| formula | space group | system | theory | bulk modulus [GPa] | expt. |
|---|---|---|---|---|---|
| VZrCN | I41md | - | DFT (PBEsol) | 266 | - |
| Pd$_{2}$Pt$_{2}$Al intermetallic | C2/m | - | EAM (force field) | 227 | - |
| Sc$_{6}$Al$_{2}$O (scandium aluminum oxide) | Fm-3m | - | DFT (PBEsol) | 84 | - |
| cubic SrF2 | Fm-3m | started as Pnma | r2SCAN meta-GGA | 76 | bulk modulus 70 GPa (fluorite) |